* SiCl3N(CH3)2 adsorbed on Si-terminated C54-TiSi2(111): rev-vdW-DF2 (remark: this method missed its lab check on binding energies) harmonic free energy of adsorption at 10 Pa (200 °C) 0.69 eV, harmonic free energy of adsorption at 10 Pa (300 °C) 0.96 eV, harmonic free energy of adsorption at 10 Pa (400 °C) 1.23 eV
* aluminum (111) surface, bare before adsorption, with 10.9 × 10¹⁴ I atoms/cm² adsorbed, reaction 1/2 I2(g) → I(surface), 0.83 nm² cell: r²SCAN+rVV10 (remark: this method missed its lab check; a rebuilt layer, which a real surface needn't reach) mean reaction energy (from zero up to this coverage) -1.23 eV, mean reaction energy (from 7.3 per nm² up to this coverage) -0.90 eV
* amorphous indium gallium zinc oxide with an atomic ratio of In:Ga:Zn = 5:1:3, In atom (with a share of the trapped electrons; neighbours O at 2.11, 2.23, 2.27 and 2.43 Å; nearest metal In at 2.82 Å; 4.17 Å from the defect) at interstitial H (charge -1; as a hydroxyl; nearest metals In at 2.4 Å, In at 2.6 Å, In at 2.6 Å, Ga at 2.7 Å and In at 3.0 Å): HSE06 ΔSCF on r²SCAN geometries (remark: not checked against measurements; a learned potential made the glass; the structure isn't a minimum in HSE06; it may ionize in a larger cell; metals trap two of the electrons, and in HSE06 such forms are almost never as stable as charge +1; without the cell's charged background, about 0.2 eV higher per unit of positive charge) core-level In 3d binding-energy shift (relative to its element's mean in the defect-free film) -0.48 eV
* monoclinic HfO2 in P2_1/c, S incorporated on the O sublattice, charge -1, spin 1/2, on the O site with 3 Hf at a mean 2.08 Å, about C1 symmetry, nucleus: Hf with 7 O at 2.05 to 2.26 Å, 5.58 Å from the atom with the most spin: HSE06 net spin on the atom (in its Voronoi cell) 0.006 electrons, net d spin on the atom (in its PAW sphere) 0.005 electrons
* β-Si3N4(10-10) surface with 4.5 NH2 groups and 4.5 NH groups per nm², etch step (*N)3Si(NH2) + HF(g) + HF(g) → (*N)2SiF(NH2) + *NH + HF(g) (HF breaking the Si-N back bond, with a second HF as the proton's relay), 1.32 nm² cell: r²SCAN+rVV10 (remark: a lower adsorbed state, with the proton already passed, may exist; a proton is already shared or passed in the adsorbed state) zero-point correction to the co-adsorption energy of both molecules before reaction 0.18 eV
* amorphous InGaZnO4 (cooled at 270 K/ps), In atom (bonded to 6 O; 3.69 Å from the defect) at an O vacancy holding two H (charge +2; as one H on metal and a hydroxyl; the missing O was bonded to 1 In, 1 Ga and 2 Zn; nearest metals Ga at 1.8 Å, Zn at 2.1 Å, In at 2.3 Å, Zn at 2.5 Å and Zn at 3.3 Å): r²SCAN (remark: such values missed their lab check, which had only other elements; a learned potential made the glass) quadrupole coupling C_Q of ¹¹⁵In 169 MHz, field-gradient asymmetry η 0.71
* the gas-phase reaction NiF → Ni + F: ωB97M-V//PBE0-D3(BJ) (remark: unsure, as CCSD(T) disagrees; a ground state's spin is unsure; the program warned about an electronic state) bond dissociation enthalpy at 298 K 417.1 kJ/mol, Gibbs energy of reaction at 298 K and 1 bar 387 kJ/mol, Gibbs energy of reaction at 500 K and 1 bar 365 kJ/mol, Gibbs energy of reaction at 700 K and 1 bar 344 kJ/mol
* SiCl2F adsorbed on the Si-terminated CoSi2(111) surface: RPBE//rev-vdW-DF2 (remark: the same calculation in rev-vdW-DF2 missed its lab check) formation energy (against HF(g), SiH4(g), HCl(g) and H2(g)) -2.82 eV
* bare Cu(111), reaction BuCHCH2 → C6H11* + H* (by C-H scission; BuCHCH2 = 1-hexene), 0.88 nm² cell: RPBE//r²SCAN+rVV10 (remark: not checked against measurements) reaction energy (from the separated reactants to the adsorbed products, with the surface annealed) 1.31 eV
* clean W(110) surface, reaction C6H6 → C6H5* + H* (by C-H scission), 1.13 nm² cell: rev-vdW-DF2//r²SCAN+rVV10 (remark: not checked against measurements) reaction energy (from the separated reactants to the adsorbed products) -2.61 eV
* the reaction SiH3SiH2* → SiH3* + SiH2* on Si-terminated NbSi2(10-12): r²SCAN+rVV10//rev-vdW-DF2 (remark: not checked against measurements) reaction energy (each species adsorbed separately) -0.31 eV
* loss of a C atom from CHC* to the Mo(321) surface, leaving CH* + C*: optB88-vdW//rev-vdW-DF2 (remark: the same calculation in rev-vdW-DF2 missed its lab check) activation barrier from the adsorbed reactant 1.34 eV